GGA-PBE gives In2NP [P3m1] (+4.5% shear strain between [1-100] and [0001]) a mean distance to the nearest neighbour of 2.294 Å, a shortest distance from N to its first shell of neighbours of 2.193 Å and a longest distance from N to its first shell of neighbours of 2.323 Å.
PBE+D3(BJ) predicts that Sn2S2SeTe [P3m1] (remark: doubtful) has a volume of 25.2 Å³/atom.
GFN1-xTB (tight binding) predicts that ordered InP0.8As0.2 [I-4m2] (+1.5% biaxial strain in the (001) plane) has a volume of 27.2 Å³/atom.
r2SCANh predicts that CeCuSnH [P-3m1] has a calculated band gap of 0.54 eV.
HSE06 predicts that PbMgSe2 [R-3m] has a calculated smallest direct gap of 1.494 eV.
Experimentally, GeNi2O4 (Fd-3m) has a = 8.221 Å (spinel). GGA-PBEsol predicts that spinel GeNi2O4 has a density of 6.078 g/cm³, a mean distance to the nearest neighbour of 1.875 Å and a lattice constant a of 8.219 Å.
SCAN gives PbFeZr2O6 [P4/mmm] a net magnetic moment of 0.40 μB/atom.
GGA-PBE gives Ta2WTiO8 [Pm] a formation energy of -2.51 eV/atom.
r²SCAN gives Ag3Cu2NiSn2 [Amm2] (-0.75% biaxial strain in the (010) plane) a density of states within about 0.2 eV of the Fermi level of 0.390 states/eV per atom.
PW91 predicts that AgCd [Pm-3m] has a density of states within about 0.2 eV of the Fermi level of 0.256 states/eV per atom and a mean Fermi velocity of 15.55 10⁵ m/s.
MACE-MPA-0 (machine-learned potential) gives BaSr2Sn3O9 [P4/mmm] (+3% biaxial strain in the (001) plane) an energy relative to the unstrained cell of 21.33 meV/atom and a mean in-plane stress, positive in tension of 7.547 GPa.
r²SCAN gives AgInSTe [C2] (C2 order) a calculated band gap of 0.26 eV.